Calculations on an O atom (neighbours Ga at 1.84 Å (which has 4 O), Zn at 1.95 Å (4 O), Ga at 1.96 Å (5 O)) in amorphous GaZnO_x (Ga/Zn = 2/1) (quenched structure 8, no defects, broadening of 1 eV, energy axis shifted so the ZnO peak matches experiment) with r2SCAN with half a core hole (remark: such values missed their lab check; a learned potential made the glass) yield an onset of the O K-edge absorption (where the cross-section reaches 0.25 Mb) of 532.29 eV, a centroid of the O K-edge absorption (over 528 to 548 eV) of 539.11 eV, a peak energy of the O K-edge absorption (1st of 2 peaks) of 534.5 eV and a peak energy of the O K-edge absorption (2nd of 2 peaks) of 538.0 eV. With r2SCAN with a full core hole, we obtain for an O atom (neighbours Zn at 2.02 Å (which has 4 O), In at 2.07 Å (6 O), Zn at 2.10 Å (5 O), In at 2.12 Å (5 O)) in non-crystalline InGaZnO₄ formed by cooling at 3 kelvin per picosecond (quenched structure 6, no defects, broadening of 1 eV, energy axis shifted so the ZnO peak matches experiment) (remark: such values missed their lab check; a learned potential made the glass) an onset of the O K-edge absorption (where the cross-section reaches 0.25 Mb) of 531.49 eV, a centroid of the O K-edge absorption (over 528 to 548 eV) of 538.94 eV, a peak energy of the O K-edge absorption (1st of 5 peaks) of 532.8 eV, a peak energy of the O K-edge absorption (2nd of 5 peaks) of 534.0 eV, a peak energy of the O K-edge absorption (3rd of 5 peaks) of 536.3 eV and a peak energy of the O K-edge absorption (4th of 5 peaks) of 540.8 eV. Calculations on an O atom (neighbours Ga at 1.77 Å (which has 4 O), Zn at 1.86 Å (4 O), Ga at 1.88 Å (4 O)) in amorphous GaZnO_x (Ga/Zn = 5/1) (quenched structure 2, no defects, broadening of 1 eV, energy axis shifted so the ZnO peak matches experiment) with r2SCAN with a full core hole (remark: such values missed their lab check; a learned potential made the glass) yield an onset of the O K-edge absorption (where the cross-section reaches 0.25 Mb) of 533.03 eV, a centroid of the O K-edge absorption (over 528 to 548 eV) of 539.02 eV, a peak energy of the O K-edge absorption (1st of 4 peaks) of 535.6 eV, a peak energy of the O K-edge absorption (2nd of 4 peaks) of 537.4 eV, a peak energy of the O K-edge absorption (3rd of 4 peaks) of 544.3 eV and a peak energy of the O K-edge absorption (4th of 4 peaks) of 546.6 eV. Calculations on an O atom (neighbours Ga at 1.82 Å (which has 4 O), Ga at 1.97 Å (4 O), In at 2.10 Å (5 O); 2.28 Å from the defect) at an O vacancy (charge +2; the missing O was bonded to 1 In and 2 Ga; nearest metals Ga at 2.2 Å, In at 2.3 Å, Ga at 2.7 Å, Ga at 2.9 Å and Ga at 3.3 Å) in amorphous InGaO_x (In/Ga = 1/5) (broadening of 1 eV, energy axis shifted so the ZnO peak matches experiment) with r2SCAN with half a core hole (remark: such values missed their lab check; a learned potential made the glass) yield an onset of the O K-edge absorption (where the cross-section reaches 0.25 Mb) of 531.88 eV, a centroid of the O K-edge absorption (over 528 to 548 eV) of 538.83 eV, a peak energy of the O K-edge absorption (1st of 2 peaks) of 534.8 eV and a peak energy of the O K-edge absorption (2nd of 2 peaks) of 539.3 eV. With r2SCAN with a full core hole, we obtain for an O atom (neighbours Ga at 1.82 Å (which has 4 O), Ga at 2.07 Å (6 O), In at 2.12 Å (6 O)) in amorphous InGaO_x (In/Ga = 1/2) (quenched structure 2, no defects, broadening of 1 eV, energy axis shifted so the ZnO peak matches experiment) (remark: such values missed their lab check; a learned potential made the glass) an onset of the O K-edge absorption (where the cross-section reaches 0.25 Mb) of 531.93 eV, a centroid of the O K-edge absorption (over 528 to 548 eV) of 538.48 eV, a peak energy of the O K-edge absorption (1st of 3 peaks) of 533.4 eV, a peak energy of the O K-edge absorption (2nd of 3 peaks) of 535.6 eV and a peak energy of the O K-edge absorption (3rd of 3 peaks) of 540.2 eV. Calculations on an O atom (neighbours Ga at 1.89 Å (which has 5 O), Ga at 2.01 Å (6 O), In at 2.22 Å (5 O)) in amorphous In-Ga-Zn-O (In:Ga:Zn = 1:4:1) (quenched structure 2, no defects, broadening of 1 eV, energy axis shifted so the ZnO peak matches experiment) with r2SCAN with half a core hole (remark: such values missed their lab check; a learned potential made the glass) yield an onset of the O K-edge absorption (where the cross-section reaches 0.25 Mb) of 531.82 eV, a centroid of the O K-edge absorption (over 528 to 548 eV) of 538.97 eV, a peak energy of the O K-edge absorption (1st of 3 peaks) of 534.5 eV, a peak energy of the O K-edge absorption (2nd of 3 peaks) of 539.3 eV and a peak energy of the O K-edge absorption (3rd of 3 peaks) of 541.8 eV. With r2SCAN with a full core hole, we obtain for an O atom (neighbours Zn at 1.94 Å (which has 4 O), In at 2.11 Å (6 O), In at 2.15 Å (5 O)) in amorphous InZnO_x (In/Zn = 2/1) (quenched structure 3, no defects, broadening of 1 eV, energy axis shifted so the ZnO peak matches experiment) (remark: such values missed their lab check; a learned potential made the glass) an onset of the O K-edge absorption (where the cross-section reaches 0.25 Mb) of 531.07 eV, a centroid of the O K-edge absorption (over 528 to 548 eV) of 538.20 eV, a peak energy of the O K-edge absorption (1st of 2 peaks) of 533.4 eV and a peak energy of the O K-edge absorption (2nd of 2 peaks) of 537.9 eV. Calculations on an O atom (neighbours Zn at 1.90 Å (which has 4 O), In at 2.08 Å (5 O), In at 2.15 Å (6 O), In at 2.28 Å (6 O)) in amorphous In-Ga-Zn-O (In:Ga:Zn = 2:1:3) (quenched structure 3, no defects, broadening of 1 eV, energy axis shifted so the ZnO peak matches experiment) with r2SCAN with half a core hole (remark: such values missed their lab check; a learned potential made the glass) yield an onset of the O K-edge absorption (where the cross-section reaches 0.25 Mb) of 531.70 eV, a centroid of the O K-edge absorption (over 528 to 548 eV) of 538.85 eV, a peak energy of the O K-edge absorption (1st of 5 peaks) of 533.7 eV, a peak energy of the O K-edge absorption (2nd of 5 peaks) of 535.8 eV, a peak energy of the O K-edge absorption (3rd of 5 peaks) of 539.7 eV and a peak energy of the O K-edge absorption (4th of 5 peaks) of 542.5 eV. Calculations on an O atom (neighbours Ga at 1.85 Å (which has 4 O), Zn at 1.92 Å (5 O), In at 2.39 Å (5 O), In at 2.43 Å (6 O)) in amorphous In-Ga-Zn oxide (In:Ga:Zn = 3:2:1) (defect-free, quenched sample 8, 1 eV broadening, energy scale calibrated to ZnO's measured peak) with r2SCAN with a full core hole (remark: such values missed their lab check; a learned potential made the glass) yield an onset of the O K-edge absorption (where the cross-section reaches 0.25 Mb) of 531.84 eV, a centroid of the O K-edge absorption (over 528 to 548 eV) of 538.56 eV, a peak energy of the O K-edge absorption (1st of 3 peaks) of 533.6 eV, a peak energy of the O K-edge absorption (2nd of 3 peaks) of 536.2 eV and a peak energy of the O K-edge absorption (3rd of 3 peaks) of 537.9 eV. Calculations on an O atom (neighbours Ga at 1.86 Å (which has 4 O), Ga at 1.91 Å (3 O), Zn at 1.99 Å (4 O); 2.02 Å from the defect) at an O vacancy (charge 0; the missing O was bonded to 1 Ga and 3 Zn; nearest metals Ga at 1.4 Å, Zn at 2.0 Å, Zn at 2.4 Å, Zn at 2.5 Å and Ga at 3.4 Å) in amorphous Ga-Zn oxide (Ga:Zn = 1:2) (1 eV broadening, energy scale calibrated to ZnO's measured peak) with LAK with a full core hole on r2SCAN geometries (remark: such values missed their lab check; a learned potential made the glass; includes a lasting rearrangement of the glass) yield an onset of the O K-edge absorption (where the cross-section reaches 0.25 Mb) of 532.47 eV, a centroid of the O K-edge absorption (over 528 to 548 eV) of 538.39 eV, a peak energy of the O K-edge absorption (1st of 2 peaks) of 534.7 eV and a peak energy of the O K-edge absorption (2nd of 2 peaks) of 545.7 eV. With LAK with a full core hole on r2SCAN geometries, we obtain for an O atom (neighbours In at 2.06 Å (which has 4 O), In at 2.06 Å (5 O), In at 2.12 Å (6 O)) in amorphous InGaO_x (In/Ga = 2/1) (quenched structure 7, no defects, broadening of 1 eV, energy axis shifted so the ZnO peak matches experiment) (remark: such values missed their lab check; a learned potential made the glass) an onset of the O K-edge absorption (where the cross-section reaches 0.25 Mb) of 531.20 eV, a centroid of the O K-edge absorption (over 528 to 548 eV) of 538.37 eV, a peak energy of the O K-edge absorption (1st of 4 peaks) of 532.4 eV, a peak energy of the O K-edge absorption (2nd of 4 peaks) of 535.0 eV, a peak energy of the O K-edge absorption (3rd of 4 peaks) of 537.9 eV and a peak energy of the O K-edge absorption (4th of 4 peaks) of 545.8 eV. With LAK with a full core hole on r2SCAN geometries, we obtain for an O atom (of a hydroxyl; neighbours Zn at 2.08 Å (which has 4 O), Zn at 2.08 Å (4 O), In at 2.17 Å (6 O); H at 0.987 Å; 0.99 Å from the defect) at interstitial H (charge +1; as a hydroxyl; nearest metals Zn at 2.5 Å, Zn at 2.5 Å, In at 2.6 Å, In at 2.7 Å and In at 2.8 Å) in amorphous In-Ga-Zn oxide (In:Ga:Zn = 1:3:2) (1 eV broadening, energy scale calibrated to ZnO's measured peak) (remark: such values missed their lab check; a learned potential made the glass) an onset of the O K-edge absorption (where the cross-section reaches 0.25 Mb) of 533.87 eV, a centroid of the O K-edge absorption (over 528 to 548 eV) of 539.16 eV and a peak energy of the O K-edge absorption (the only peak) of 536.7 eV. Calculations on an O atom (neighbours Ga at 1.83 Å (which has 4 O), Ga at 1.83 Å (4 O), Zn at 1.95 Å (4 O)) in amorphous GaZnO_x (Ga/Zn = 1/1) (quenched structure 5, no defects, broadening of 1 eV, energy axis shifted so the ZnO peak matches experiment) with LAK with a full core hole on r2SCAN geometries (remark: such values missed their lab check; a learned potential made the glass) yield an onset of the O K-edge absorption (where the cross-section reaches 0.25 Mb) of 532.90 eV, a centroid of the O K-edge absorption (over 528 to 548 eV) of 538.65 eV, a peak energy of the O K-edge absorption (1st of 2 peaks) of 537.0 eV and a peak energy of the O K-edge absorption (2nd of 2 peaks) of 544.6 eV. Calculations on an O atom (neighbours Zn at 1.92 Å (which has 4 O), In at 2.10 Å (5 O), In at 2.25 Å (7 O)) in amorphous In-Zn oxide (In:Zn = 1:1) (defect-free, quenched sample 7, 1 eV broadening, energy scale calibrated to ZnO's measured peak) with LAK with a full core hole on r2SCAN geometries (remark: such values missed their lab check; a learned potential made the glass) yield an onset of the O K-edge absorption (where the cross-section reaches 0.25 Mb) of 530.71 eV, a centroid of the O K-edge absorption (over 528 to 548 eV) of 538.39 eV, a peak energy of the O K-edge absorption (1st of 4 peaks) of 532.3 eV, a peak energy of the O K-edge absorption (2nd of 4 peaks) of 536.3 eV, a peak energy of the O K-edge absorption (3rd of 4 peaks) of 541.6 eV and a peak energy of the O K-edge absorption (4th of 4 peaks) of 546.8 eV.